Calculated properties

Au4CuGa in Cmmm, #65, (010) facet, 10.9 Å thin film by GGA-PBEsol -> DOS within ~0.2 eV of EF 0.350 states/eV per atom
SnGe12Si in R3m, #160, neutral tin-on-germanium antisite (Sn_Ge) (site 1 of 12), 42 atoms per supercell, pure elements as reference by HSE06 (remark: doubtful: it includes the strain energy of another functional's geometry) -> defect formation enthalpy ΔHf 0.7 eV
PtPdAgAl in P4mm, #99, cadmium incorporated on the aluminum sublattice (Cd_Al), substituted fraction x = 1/8 by r2SCAN+SOC -> substitution energy E_sub 2.1 eV
NiAs-type SnCu, nickel incorporated on the copper sublattice (Ni_Cu), substituted fraction x = 1/16 by MACE-MPA-0 (machine-learned potential) -> substitution energy E_sub -0.5 eV